Calculated properties

compound & symmetry & system & method & remark & result \\
\hline
amorphous In-Ga-Zn oxide (In:Ga:Zn = 1:1:4) & - & Zn atom (bonded to 4 O at 1.90 to 2.07 Å), defect-free, quenched sample 3 & LAK on r2SCAN geometries & such values missed their lab check; a learned potential made the glass; the sign means little, as η is near 1 & C_Q(⁶⁷Zn) -22.0 MHz \\
dissociation of adsorbed MoO2F2 into adsorbed MoO2F and F on Mo(321) & - & - & harmonic transition-state theory on optB88-vdW//rev-vdW-DF2 & the same calculation in rev-vdW-DF2 missed its lab check on barriers; it probably has a faster way to split & log10(kf/s⁻¹) at 200 °C 9.5; log10(kf/s⁻¹) at 300 °C 10.1; log10(kf/s⁻¹) at 400 °C 10.5; log10 of the reverse rate coefficient in s⁻¹ per surface site at 300 °C, for unit coverages of the reacting species 3.7; log10 γ at 300 °C, γ = reaction probability per gas-surface collision 0.0 \\
gas-phase reaction Mg(iPrCp)2 → Mg(iPrCp) + iPrCp & - & - & ωB97M-V//PBE0-D3(BJ) & not checked against measurements & BDE_298 344.8 kJ/mol; Gibbs free energy of reaction at 298 K and 1 bar 280 kJ/mol; Gibbs free energy of reaction at 500 K and 1 bar 233 kJ/mol; Gibbs free energy of reaction at 700 K and 1 bar 186 kJ/mol \\
gaseous SiHBrI⁺ & - & singlet, cation of: bromoiodosilyl radical & ωB97X-D3(BJ) & - & E_ZPE 0.293 eV \\
reaction hfac* → CHC(CF3)O* + CF3CO* on Ir(111) & - & hfac: hexafluoroacetylacetonate & harmonic transition-state theory on optB88-vdW//rev-vdW-DF2 & the same calculation in rev-vdW-DF2 missed its lab check on barriers & log10(kf/s⁻¹) at 200 °C 9.4; log10(kf/s⁻¹) at 300 °C 10.1; log10(kf/s⁻¹) at 400 °C 10.6; log10 of the reverse rate coefficient in s⁻¹ per surface site at 300 °C, for unit coverages of the reacting species 5.7 \\
barium-doped HfO2 in the polar Pca2_1 phase, Ba on 3.12% of cation sites with compensating V_O on 1.56% of O sites & - & coherent with the (001) plane of the polar phase at -1% biaxial strain, in its own most stable orientation, one SQS supercell (Hf31BaO63) & r2SCAN meta-GGA & not checked against measurements & energy difference from the polar Pca2_1 film, E − E_film(Pca2_1) 0.0 meV per formula unit \\
amorphous In-Zn-O with In:Zn = 2:1 & - & O atom (bonded to 3 In at 2.06 to 2.12 Å), melt-quench model no. 2, without defects & r2SCAN with semicore states & such values missed their lab check; a learned potential made the glass & ¹⁷O quadrupole coupling constant (C_Q) 3.88 MHz \\
polar o-HfO2 with 6.25% of the cations replaced by C & - & unstressed, one Hf30C2O64 special quasi-random structure, single-domain, long axis labelled 1, positive 3 along the polarization relative to the fluorite parent phase & r2SCAN meta-GGA & not checked against measurements & elastic stiffness coefficient c11 (Voigt notation) 345 GPa; elastic stiffness coefficient c22 (Voigt notation) 373 GPa; elastic stiffness coefficient c33 (Voigt notation) 387 GPa; elastic stiffness coefficient c23 (Voigt notation) 125 GPa; elastic stiffness coefficient c13 (Voigt notation) 107 GPa; elastic stiffness coefficient c12 (Voigt notation) 126 GPa \\
c-In2O3 & - & interstitial carbon atom, lowest-energy state along the hop path & HSE06 hybrid DFT & a rival form or path lies close; not checked against measurements & relaxation volume in charge state +4 with the Fermi level at the valence band maximum 21.9 Å3; relaxation volume (charge state +4, electron reservoir at the CBM) 45.7 Å3 \\
monoclinic HfO2 & P2_1/c, no. 14 & substitutional titanium impurity at the hafnium site, charge -2, spin 1, about C1 symmetry, nucleus: Ti with 7 O at 2.14 to 2.34 Å, part of the defect and with the most spin & HSE06 hybrid DFT & transition-metal guests' couplings missed their lab check; much of the isotropic part may be the PAW potential's error; the orbital term is left out, and may be large & ⁴⁷Ti Fermi contact term a_iso 40.6 MHz \\
gaseous IrO2F2⁻ & - & singlet, anion of: difluorodioxoiridium & r2SCAN-D4//ωB97X-D3(BJ) & - & Eel(S = 1) − Eel(S = 0) 0.22 eV \\
ZrO2(-111) (monoclinic, fluorinated surface, 18.0 F/nm²) & - & ligand transfer F* + HI → I* + HF, which hands I to a top Zr atom (originally bonded to 5 F and 3 O), 1.33 nm² supercell & r2SCAN+rVV10 & not checked against measurements; the starting site has a lower form; the surface is metastable, as it has a lower form & adsorption energy before reaction (negative if bound) -0.39 eV; reaction energy from the separated reactants to the separated products 0.57 eV; reaction energy from the separated reactants to the adsorbed products, before desorption 0.16 eV; product desorption energy 0.41 eV \\
a 6-atom Al cluster on bare InP(110) & - & unreacted with the surface & DFT (PBEsol) & the same calculation in r2SCAN+rVV10 missed its lab check; may include a change of the surface itself; rests on an intact structure that is metastable against reacting with the surface; the flat form isn't level & energy of the heaped or upright form less the flat-lying form 0.19 eV \\
Al4Ca & I4/mmm & 0.2 at.% excess Ca & PBEsol + dilute-defect thermodynamics & the same calculation in r2SCAN missed its lab check on diffusion in compounds; a lower path may exist & Ea,eff for Ca_i-mediated diffusion along [001] at 300 °C (formation + migration) 3.40 eV \\
one Pb atom on free-standing pristine monolayer GaSe & - & - & r2SCAN+rVV10 & not checked against measurements; the top is a crossing of two electronic states & trans-sheet penetration energy barrier measured from the as-landed position 1.76 eV \\
Si vacancy on the Si-terminated C49-TiSi2(010) surface & - & most stable termination, unreconstructed & DFT (PBEsol) & not checked against measurements; this ideal face wouldn't be stable in equilibrium & E_f,eff (300 °C, stoichiometric bulk reference) 0.64 eV \\